r2SCAN with semicore states predicts that the 60 Zn atoms in Ga-Zn-O in the amorphous phase (Ga:Zn at. ratio 1:5) (defect-free, melt-quenched sample 5) (remark: such values missed their lab check; a learned potential made the glass) has a mean absolute ⁶⁷Zn NQCC (C_Q) over all Zn nuclei of 24.0 MHz, a mean absolute value of C_Q (e²qQ/h) for ⁶⁷Zn in the 52 ZnO4 polyhedra of 23.5 MHz and a mean absolute value of C_Q (e²qQ/h) for ⁶⁷Zn in the 6 ZnO5 polyhedra of 19.5 MHz.
LAK on r2SCAN geometries predicts that amorphous 1:3:2 indium-gallium-zinc oxide (undefected) (remark: such values missed their lab check; a learned potential made the glass) has a highest average absolute ⁶⁷Zn quadrupole coupling constant C_Q of 8 quenched models of 24.1 MHz, a 1σ spread of the average magnitude of the ⁶⁷Zn nuclear quadrupole coupling constant (C_Q) over 8 quenched structures of 1.2 MHz, a mean size of the quadrupole coupling C_Q of ⁷¹Ga, mean over 8 quenched samples of 16.1 MHz, an average magnitude of the ⁷¹Ga quadrupole coupling constant C_Q, minimum of 8 quenched samples of 14.4 MHz, a mean size of the quadrupole coupling C_Q of ⁷¹Ga, highest of 8 quenched samples of 18.0 MHz and a 1σ sample-to-sample spread in the mean absolute ⁷¹Ga quadrupolar coupling constant C_Q across 8 quenched samples of 1.1 MHz.
r2SCAN with semicore states predicts that the 24 Zn atoms in amorphous In-Zn oxide (In:Zn = 2:1) (defect-free, quenched sample 8) (remark: such values missed their lab check; a learned potential made the glass) has a mean absolute ⁶⁷Zn NQCC (C_Q) over all Zn nuclei of 20.7 MHz, a mean absolute value of C_Q (e²qQ/h) for ⁶⁷Zn in the 19 ZnO4 polyhedra of 21.3 MHz and a mean absolute value of C_Q (e²qQ/h) for ⁶⁷Zn in the 5 ZnO5 polyhedra of 18.5 MHz.
r2SCAN gives amorphous Ga-Zn oxide (Ga:Zn = 5:1) (defect-free) (remark: such values missed their lab check; a learned potential made the glass) a highest average absolute ⁶⁷Zn quadrupole coupling constant C_Q of 8 quenched models of 23.5 MHz, a 1σ spread of the average magnitude of the ⁶⁷Zn nuclear quadrupole coupling constant (C_Q) over 8 quenched structures of 2.3 MHz, a mean size of the quadrupole coupling C_Q of ⁷¹Ga, mean over 8 quenched samples of 16.4 MHz, an average magnitude of the ⁷¹Ga quadrupole coupling constant C_Q, minimum of 8 quenched samples of 15.3 MHz, a mean size of the quadrupole coupling C_Q of ⁷¹Ga, highest of 8 quenched samples of 17.8 MHz and a 1σ sample-to-sample spread in the mean absolute ⁷¹Ga quadrupolar coupling constant C_Q across 8 quenched samples of 0.8 MHz.
LAK on r2SCAN geometries gives the 24 Zn atoms in Ga-Zn-O in the amorphous phase (Ga:Zn at. ratio 2:1) (defect-free, melt-quenched sample 4) (remark: such values missed their lab check; a learned potential made the glass) a mean absolute ⁶⁷Zn NQCC (C_Q) over all Zn nuclei of 20.0 MHz and a mean absolute value of C_Q (e²qQ/h) for ⁶⁷Zn in the 23 ZnO4 polyhedra of 18.9 MHz.